* an intermediate of the gas-phase ligand exchange TaHI4 + BH3 → TaH2I3 + BH2I, singlet, with both the old and the new bonds: r²SCAN-D4//ωB97X-D3(BJ) (remark: not checked against measurements) H(298 K) − ΣH(free reactants, 298 K) -82.9 kJ/mol
* pre-reactive complex for gas-phase ligand exchange between Sc(CH₃)Br₂ and Al(CH₃)₃ to form Sc(CH₃)₂Br and Al(CH₃)₂Br, calculated as a singlet: PW6B95-D3(BJ)//ωB97X-D3(BJ) (remark: not checked against measurements) H(298 K) − ΣH(free reactants, 298 K) -168.3 kJ/mol
* reactant complex of the gas-phase oxidative addition Rh(EtCp) + HI → RhH(EtCp)I, multiplicity = 3: PBE0-D3(BJ)//ωB97X-D3(BJ) (remark: not checked against measurements) H(298 K) − ΣH(free reactants, 298 K) -85.4 kJ/mol
* reactant complex of the gas-phase ligand exchange Hf(N(CH3)2)4 + SiH2I2 → Hf(N(CH3)2)3I + SiH2IN(CH3)2, calculated as a singlet: PBE0-D3(BJ)//ωB97X-D3(BJ) (remark: not checked against measurements) H(298 K) − ΣH(free reactants, 298 K) -48.9 kJ/mol
* reactant complex of the gas-phase protolysis Si(CH3)3(N(CH3)2) + CH3C(O)OH → Si(CH3)3(OC(CH3)(O)) + HN(CH3)2, calculated as a singlet: PW6B95-D3(BJ)//ωB97X-D3(BJ) (remark: not checked against measurements) H(298 K) − ΣH(free reactants, 298 K) -40.4 kJ/mol
* reactant complex of the gas-phase ligand exchange Ti(N(CH3)2)3Cp + AlH3 → TiH(N(CH3)2)3 + AlH2Cp, calculated as a singlet: r²SCAN-D4//ωB97X-D3(BJ) (remark: not checked against measurements) H(298 K) − ΣH(free reactants, 298 K) -120.7 kJ/mol
* pre-reaction complex of the gas-phase protolysis InCl₂I + HI → InClI₂ + HCl, calculated as a singlet: ωB97M-V//ωB97X-D3(BJ) (remark: not checked against measurements) H(298 K) − ΣH(free reactants, 298 K) -29.1 kJ/mol
* pre-reactive complex of the abstraction Al(C₂H₅)₃ + CF₃ → Al(C₂H₄)(C₂H₅)₂ + CHF₃ in the gas phase, spin doublet: ωB97M-V//ωB97X-D3(BJ) (remark: not checked against measurements) H(298 K) − ΣH(free reactants, 298 K) -11.5 kJ/mol
* intermediate species in the vapor-phase ligand exchange of TaF₅ with Ga(CH₃)₃ producing Ta(CH₃)F₄ and Ga(CH₃)₂F, singlet state, old and new bonds both present: r²SCAN-D4//ωB97X-D3(BJ) (remark: not checked against measurements) H(298 K) − ΣH(free reactants, 298 K) -63.3 kJ/mol
* pre-reaction complex of the gas-phase ligand exchange Ta(CH₃)₃Cl₂ + SiH₃N(CH₃)₂ → Ta(N(CH₃)₂)(CH₃)₃Cl + SiH₃Cl, calculated as a singlet: ωB97M-V//ωB97X-D3(BJ) (remark: not checked against measurements) H(298 K) − ΣH(free reactants, 298 K) -24.4 kJ/mol
* the reactant complex of the gas-phase oxidative addition Ir(Me-amd)(CO)2 + CH3OH → IrH(Me-amd)(CH3O)(CO)2, singlet; Me-amd: N,N'-dimethylacetamidinate: PBE0-D3(BJ)//ωB97X-D3(BJ) (remark: not checked against measurements) H(298 K) − ΣH(free reactants, 298 K) -26.4 kJ/mol
* product complex of the gas-phase ligand exchange Mo(CH2CHCH2)Cp(CO)2 + TiCl4 → MoCpCl(CO)2 + Ti(CH2CHCH2)Cl3, calculated as a singlet: ωB97M-V//ωB97X-D3(BJ) (remark: not checked against measurements) H(298 K) − ΣH(free reactants, 298 K) 22.9 kJ/mol
* post-reaction complex of the ligand exchange Hf(CH₃)₃F + Al(CH₃)₃ → Hf(CH₃)₄ + Al(CH₃)₂F in the gas phase, calculated as a singlet: PBE0-D3(BJ)//ωB97X-D3(BJ) (remark: not checked against measurements) H(298 K) − ΣH(free reactants, 298 K) -73.9 kJ/mol
* product complex of the gas-phase ligand exchange NiCl2 + Al(N(CH3)2)3 → Ni(N(CH3)2)Cl + Al(N(CH3)2)2Cl, multiplicity = 3: PBE0-D3(BJ)//ωB97X-D3(BJ) (ωB97X-V for some structures) (remark: not checked against measurements) H(298 K) − ΣH(free reactants, 298 K) -244.7 kJ/mol
* pre-reactive complex for gas-phase ligand exchange between HfH₃I and AlH₃ to form HfH₄ and AlH₂I, calculated as a singlet: ωB97M-V//ωB97X-D3(BJ) (remark: not checked against measurements) H(298 K) − ΣH(free reactants, 298 K) -176.2 kJ/mol
* pre-reactive complex for gas-phase ligand exchange between ZrH₃Cl and SiH₄ to form ZrH₄ and SiH₃Cl, calculated as a singlet: ωB97M-V//ωB97X-D3(BJ) (remark: not checked against measurements) H(298 K) − ΣH(free reactants, 298 K) -35.5 kJ/mol